Computed values

| Crystal | Space group | System | Functional | Remark | ¹⁷⁷Hf A-tensor eigenvalue of smallest magnitude [MHz] | ¹⁷⁷Hf principal hyperfine coupling constant (middle by magnitude) [MHz] | ¹⁷⁷Hf A-tensor eigenvalue of largest magnitude [MHz] |
|---|---|---|---|---|---|---|---|
| monoclinic HfO2 | P21/c | S on O's site next to Ta on Hf's site, charge 0, spin 1/2, on the O site with 3 Hf at a mean 2.08 Å, about C1 symmetry, nucleus: Hf with 7 O at 2.04 to 2.23 Å, 3.49 Å from the atom with the most spin | hybrid DFT (HSE06) | hardly checked against measurements for such a metal; the isotropic part lacks core polarization | 12.6 | 13.6 | 14.3 |